DFT results

Formula & Symmetry & Case & Theory & Lowest optical phonon frequency at Γ (imaginary shown as negative) [cm⁻¹] \\
\hline
Zn3CdMgO5 & #160 & - & MACE-MPA-0+D3(BJ) (machine-learned potential) & 39.24 \\
SiGe & #186 & - & DFT-r2SCAN & 67.58 \\
CaSr2O3 & #164 & -0.5% equibiaxial strain in (0001) & rigid-ion Morse (force field) & 110.9 \\
K2YO6I & Fm-3m & +1% biaxial strain in the (001) plane & MACE-MPA-0 (machine-learned potential) & 94.47 \\